Simulation summary

Q: What does r2SCAN with HSE06 band edges give for a NbAl$_3$/4H-SiC(000$\bar{1}$) stack (remark: this method failed its lab check)?
A: The barrier height Φ$_{Bn}$ is 2.17 eV and the barrier height Φ$_{Bp}$ is 0.97 eV.